{"compound": "one Sn atom on free-standing monolayer h-BN with a single B vacancy", "system": "at the transition state for passing through", "method": "r2SCAN+rVV10", "remark": "the path didn't fully converge", "distance from the sheet's mid-plane [Å]": 0.55, "Bader charge of Sn [e]": 1.48, "Hirshfeld moment of Sn [μB]": 0.62, "net spin moment [μB]": 1, "shortest Sn-N distance [Å]": 1.93, "deformation energy of the sheet [eV]": 1.67}
{"compound": "single Cr atom on suspended pristine single-layer h-BN, 6% biaxial tension applied", "system": "adatom at its binding site", "method": "r2SCAN+rVV10", "remark": "this method missed its lab check", "distance from the sheet's mid-plane [Å]": 2.44}
{"compound": "one yttrium atom on an unsupported 1T-TiS₂ monolayer with two sulfur vacancies, one on each side, at the closest possible distance", "system": "adatom at its binding site", "method": "r2SCAN+rVV10", "remark": "this method missed its lab check", "distance from the sheet's mid-plane [Å]": 1.69}
{"compound": "single Ru atom on freestanding graphene containing a C monovacancy at 4% biaxial tension", "system": "at the highest point of the minimum-energy path through the sheet", "method": "r2SCAN+rVV10", "distance from the sheet's mid-plane [Å]": 0.00, "Bader charge of Ru [e]": 0.70, "shortest Ru-C distance [Å]": 1.80, "deformation energy of the sheet [eV]": 0.67}
{"compound": "single Zr atom on unsupported graphene with a six-carbon hole (one ring) functionalized with F, one per rim atom on all 6 rim atoms", "system": "at the highest point of the minimum-energy path through the sheet", "method": "r2SCAN+rVV10", "distance from the sheet's mid-plane [Å]": 1.91, "Bader charge of Zr [e]": 1.45, "shortest Zr-C distance [Å]": 2.08, "shortest Zr-F distance [Å]": 2.09, "deformation energy of the sheet [eV]": 2.29}
{"compound": "one Ir atom on free-standing pristine monolayer h-BN, at 4% biaxial tension", "system": "at the transition state for passing through", "method": "r2SCAN+rVV10", "distance from the sheet's mid-plane [Å]": 0.05, "Bader charge of Ir [e]": -0.12, "Hirshfeld moment of Ir [μB]": 0.65, "net spin moment [μB]": 1, "shortest Ir-B distance [Å]": 1.89, "shortest Ir-N distance [Å]": 1.92}
{"compound": "one Cu atom on free-standing monolayer h-BN with a six-atom hole (one ring) whose 6 rim atoms each carry one H", "system": "adatom at its binding site", "method": "r2SCAN+rVV10", "remark": "this method missed its lab check", "distance from the sheet's mid-plane [Å]": 1.64}
{"compound": "one Cr atom on free-standing monolayer 1H-MoS2 with two neighbouring empty S columns", "system": "where it lands", "method": "r2SCAN+rVV10", "remark": "this method missed its lab check", "distance from the sheet's mid-plane [Å]": 2.07}
{"compound": "one Rh atom on a perfect, vacancy-free 1H-NbS₂ ML sheet (freestanding)", "system": "adatom at its binding site", "method": "rev-vdW-DF2", "remark": "the same calculation in r2SCAN+rVV10 missed its lab check", "distance from the sheet's mid-plane [Å]": 2.12}
{"compound": "single Ag adatom on free-standing pristine graphene under 6% biaxial tensile strain", "system": "at the highest point of the minimum-energy path through the sheet", "method": "r2SCAN+rVV10", "distance from the sheet's mid-plane [Å]": 0.17, "Bader charge of Ag [e]": 0.61, "Hirshfeld moment of Ag [μB]": 0.27, "net spin moment [μB]": 1, "shortest Ag-C distance [Å]": 1.97, "deformation energy of the sheet [eV]": 9.75}
{"compound": "single Sn atom on freestanding 1H-phase MoSe₂ monolayer with two Se vacancies on opposite faces at nearest sites", "system": "adatom at its binding site", "method": "r2SCAN+rVV10", "remark": "this method missed its lab check", "distance from the sheet's mid-plane [Å]": 2.41}
{"compound": "one Pt atom on free-standing monolayer h-BN with a single B vacancy whose 3 rim atoms are replaced by O", "system": "at the transition state for passing through", "method": "r2SCAN+rVV10", "distance from the sheet's mid-plane [Å]": 1.14, "Bader charge of Pt [e]": -0.04, "Hirshfeld moment of Pt [μB]": 0.00, "net spin moment [μB]": 0, "shortest Pt-B distance [Å]": 1.94, "shortest Pt-O distance [Å]": 1.99}
{"compound": "one K adatom on unsupported monolayer graphene bearing a divacancy in the 555-777 configuration", "system": "adatom at its binding site", "method": "r2SCAN+rVV10", "remark": "this method missed its lab check", "distance from the sheet's mid-plane [Å]": 2.47}
{"compound": "single Cu atom on freestanding 1H-WSe₂ monolayer with two adjacent Se column vacancies (four Se atoms missing)", "system": "adatom at its binding site", "method": "r2SCAN+rVV10", "remark": "this method missed its lab check", "distance from the sheet's mid-plane [Å]": 1.81}
{"compound": "single Na atom on freestanding graphene with a double vacancy", "system": "at the highest point of the minimum-energy path through the sheet", "method": "r2SCAN+rVV10", "distance from the sheet's mid-plane [Å]": 0.00, "Bader charge of Na [e]": 0.79, "Hirshfeld moment of Na [μB]": 0.04, "net spin moment [μB]": 1, "shortest Na-C distance [Å]": 2.06, "deformation energy of the sheet [eV]": 2.73}
{"compound": "one copper atom on an unsupported 1T-ZrS₂ monolayer with two sulfur vacancies, one on each side, at the closest possible distance", "system": "adatom at its binding site", "method": "r2SCAN+rVV10", "remark": "this method missed its lab check", "distance from the sheet's mid-plane [Å]": 1.14}
{"compound": "one copper atom on an unsupported 1T-HfSe₂ monolayer with two selenium vacancies, one on each side, at the closest possible distance", "system": "adatom at its binding site", "method": "r2SCAN+rVV10", "remark": "this method missed its lab check", "distance from the sheet's mid-plane [Å]": 0.98}
{"compound": "single Ru atom on freestanding 1H-MoSe₂ monolayer with two adjacent Se column vacancies (four Se atoms missing)", "system": "at the highest point of the minimum-energy path through the sheet", "method": "r2SCAN+rVV10", "distance from the sheet's mid-plane [Å]": 0.06, "Bader charge of Ru [e]": -0.33, "Hirshfeld moment of Ru [μB]": 0.32, "net spin moment [μB]": 0, "shortest Ru-Mo distance [Å]": 2.32, "shortest Ru-Se distance [Å]": 2.65}
{"compound": "one indium atom on an unsupported 1T-SnS₂ monolayer with two sulfur vacancies, one on each side, at the closest possible distance", "system": "at the preferred binding site", "method": "r2SCAN+rVV10", "distance from the sheet's mid-plane [Å]": 0.00, "Bader charge of In [e]": 1.14, "Hirshfeld moment of In [μB]": 0.02, "net spin moment [μB]": 1, "shortest In-S distance [Å]": 2.58}
{"compound": "one Ag atom on free-standing pristine monolayer 1H-MoS₂, at 6% biaxial tension", "system": "adatom at its binding site", "method": "r2SCAN+rVV10", "remark": "this method missed its lab check", "distance from the sheet's mid-plane [Å]": 3.09}
{"compound": "one Pd atom on defect-free freestanding single-layer 1T-PtS₂", "system": "at the highest point of the minimum-energy path through the sheet", "method": "r2SCAN+rVV10", "distance from the sheet's mid-plane [Å]": 0.18, "Bader charge of Pd [e]": 0.30, "Hirshfeld moment of Pd [μB]": 0.00, "net spin moment [μB]": 0, "shortest Pd-S distance [Å]": 2.29, "shortest Pd-Pt distance [Å]": 2.38}
{"compound": "one Y atom on a perfect, vacancy-free 1H-NbS₂ ML sheet (freestanding)", "system": "at the highest point of the minimum-energy path through the sheet", "method": "rev-vdW-DF2", "distance from the sheet's mid-plane [Å]": 0.99, "Bader charge of Y [e]": 1.80, "Hirshfeld moment of Y [μB]": 0.00, "net spin moment [μB]": 0, "shortest Y-S distance [Å]": 2.50, "shortest Y-Nb distance [Å]": 3.12}
{"compound": "isolated Al atom on free-standing monolayer 1H-MoS₂ containing a tilt grain boundary of misorientation angle 21.8° made of 5- and 7-membered rings with S-S homoelemental bonds", "system": "adatom at its binding site", "method": "r2SCAN+rVV10", "remark": "this method missed its lab check", "distance from the sheet's mid-plane [Å]": 3.32}
{"compound": "single Cu adatom on freestanding monolayer graphene with a divacancy edged by 4 alternating N and O dopants", "system": "adatom at its binding site", "method": "r2SCAN+rVV10", "remark": "this method missed its lab check", "distance from the sheet's mid-plane [Å]": 0.46}
{"compound": "one Y atom on substrate-free monolayer 1H-MoS₂ with a Mo-centred vacancy complex that includes all six S neighbours, three from each face", "system": "at the highest point of the minimum-energy path through the sheet", "method": "r2SCAN+rVV10", "distance from the sheet's mid-plane [Å]": 0.00, "Bader charge of Y [e]": 1.50, "shortest Y-Mo distance [Å]": 3.07, "deformation energy of the sheet [eV]": 0.11}
{"compound": "one Nb atom on free-standing pristine monolayer InSe", "system": "where it lands", "method": "r2SCAN+rVV10", "remark": "this method missed its lab check", "distance from the sheet's mid-plane [Å]": 3.69}
{"compound": "one Na atom on free-standing monolayer 1H-NbS2 with two S vacancies, one in each face and as close as they can be", "system": "at the transition state for passing through", "method": "rev-vdW-DF2", "distance from the sheet's mid-plane [Å]": 0.15, "Bader charge of Na [e]": 0.77, "Hirshfeld moment of Na [μB]": 0.00, "net spin moment [μB]": 0, "shortest Na-S distance [Å]": 2.62, "shortest Na-Nb distance [Å]": 3.00}
{"compound": "isolated Co atom on unsupported graphene with a divacancy whose rim has 4 C sites occupied by O", "system": "adatom at its binding site", "method": "r2SCAN+rVV10", "remark": "this method missed its lab check", "distance from the sheet's mid-plane [Å]": 0.18}
{"compound": "single Pd atom on freestanding graphene containing a C monovacancy at 6% biaxial tension", "system": "at the highest point of the minimum-energy path through the sheet", "method": "r2SCAN+rVV10", "distance from the sheet's mid-plane [Å]": 0.00, "Bader charge of Pd [e]": 0.37, "Hirshfeld moment of Pd [μB]": 0.00, "net spin moment [μB]": 0, "shortest Pd-C distance [Å]": 1.87, "deformation energy of the sheet [eV]": 0.29}
{"compound": "one Cs atom on a perfect, vacancy-free 1H-MoS₂ ML sheet (freestanding)", "system": "adatom at its binding site", "method": "r2SCAN+rVV10", "remark": "this method missed its lab check", "distance from the sheet's mid-plane [Å]": 4.40}
{"compound": "one W atom on defect-free freestanding single-layer 1T-TiS₂", "system": "at the highest point of the minimum-energy path through the sheet", "method": "r2SCAN+rVV10", "distance from the sheet's mid-plane [Å]": 0.73, "Bader charge of W [e]": 1.19, "Hirshfeld moment of W [μB]": 0.03, "net spin moment [μB]": 1.98, "shortest W-S distance [Å]": 2.19, "shortest W-Ti distance [Å]": 2.62}
{"compound": "one Pt atom on free-standing graphene with a single C vacancy whose 3 rim atoms are replaced by N", "system": "where it lands", "method": "r2SCAN+rVV10", "remark": "this method missed its lab check", "distance from the sheet's mid-plane [Å]": 1.61}